Simulation summary

When the (100) La3Pd2Si2N3 surface (space group I4/mmm, No. 139) (t_film = 3.9 Å) is calculated with r2SCAN+SOC (remark: doubtful: it includes the strain energy of another functional's geometry), the surface formation energy is 1.1 J m-2.
We ran PBEsol on the (100) BaAu3Ge surface (space group I4mm, No. 107) (t_film = 11.9 Å) and found that its surface formation energy is 0.8 J m-2.
When the (110) surface of MgZrRuRh (space group F-43m) (4.5 Å film) is calculated with SevenNet-0 (machine-learned potential), the surface formation energy is 1.6 J m-2.
We ran HSE06 on the (010) In4AlAs3Sb2 surface (space group Cm, No. 8) (t_film = 4.4 Å) (remark: doubtful: it includes the strain energy of another functional's geometry) and found that its surface formation energy is 0.4 J m-2.
We ran PBEsol on the (100) Mn3Ga2Al surface (space group Cmmm, No. 65) (t_film = 5.7 Å) and found that its surface formation energy is 1.9 J m-2.
We ran PET-OMat-S (machine-learned potential) on the (11-20) GaAl3PSb3 surface (space group R3m, No. 160) (t_film = 8.5 Å) and found that its surface formation energy is 0.5 J m-2.
When the (100) surface of K2CdGeSe4 (space group I-4) (7.5 Å film) is calculated with PET-OMat-S (machine-learned potential), the surface formation energy is 0.2 J m-2.
We ran r2SCAN+SOC on the (11-20) surface of HgZn4SeTe4 (space group R3m) (6.4 Å film) (remark: doubtful: it includes the strain energy of another functional's geometry) and found that its surface formation energy is 0.3 J m-2.
When the (11-20) Zr4AuGaN2 surface (space group P-6m2, No. 187) (t_film = 8.1 Å) is calculated with PET-OMAD-S (machine-learned potential), the surface formation energy is 1.8 J m-2.
We ran r2SCAN on the (100) VRh2Pt surface (space group Ama2, No. 40) (t_film = 6.5 Å) and found that its surface formation energy is 2.3 J m-2.
When the (001) YCoAl2 surface (space group Cmcm, No. 63) (t_film = 14.0 Å) is calculated with HSE06 (remark: doubtful: it includes the strain energy of another functional's geometry), the surface formation energy is 1.7 J m-2.
When the (100) Ba3SiCl2 surface (space group Immm, No. 71) (t_film = 9.4 Å) is calculated with HSE06 (remark: doubtful: it includes the strain energy of another functional's geometry), the surface formation energy is 0.5 J m-2.
When the (001) Pd4Ag surface (space group Immm, No. 71) (t_film = 13.8 Å) is calculated with N12 (remark: doubtful: it includes the strain energy of another functional's geometry), the surface formation energy is 1.8 J m-2.
We ran PBEsol on the (110) surface of Mg4Sc3Ag (space group P4/mmm) (4.9 Å film) and found that its surface formation energy is 1.0 J m-2.
We ran PET-OMat-S+D3(BJ) (machine-learned potential) on the (100) surface of Mg2Cd3Se2Te3 (space group I-4m2) (6.7 Å film) and found that its surface formation energy is 0.5 J m-2.
When the (100) surface of LaPt2Zn2 (space group I4/mmm) (8.0 Å film) is calculated with r2SCAN, the surface formation energy is 1.3 J m-2.
We ran MACE-MPA-0 (machine-learned potential) on the (010) Fe2Pt2Pd5 surface (space group C2/m, No. 12) (t_film = 3.8 Å) and found that its surface formation energy is 1.6 J m-2.
We ran HSE06 on the (001) surface of SrMoO4 (space group P21/c) (10.5 Å film) and found that its surface formation energy is 0.3 J m-2.
When the (11-20) surface of ZrTiNi2Ge2 (space group R3m) (4.0 Å film) is calculated with PBEsol, the surface formation energy is 2.2 J m-2.
When the (10-11) Sc4S surface (space group R-3m, No. 166) (t_film = 5.8 Å) is calculated with r2SCAN (remark: doubtful: the cells may differ in a second way, such as a distortion that only some of them made, so their differences needn't come from the stated change), the surface formation energy is 1.0 J m-2.
When the (100) face of Ca2CuO3 (dicalcium cuprate) (space group Immm, No. 71) (t_film = 4.8 Å) is calculated with HSE06 (remark: doubtful: it includes the strain energy of another functional's geometry), the surface formation energy is 1.7 J m-2.
When the (110) Mg3Sc4Rh surface (space group P4/mmm, No. 123) (t_film = 6.9 Å) is calculated with PBEsol, the surface formation energy is 1.2 J m-2.
We ran HSEsol on the (11-20) BaIr surface (space group R-3m, No. 166) (t_film = 8.7 Å) (remark: doubtful: it includes the strain energy of another functional's geometry) and found that its surface formation energy is 0.7 J m-2.
When the (11-20) PrTlTe2 surface (space group R-3m, No. 166) (t_film = 4.5 Å) is calculated with r2SCAN, the surface formation energy is 0.3 J m-2.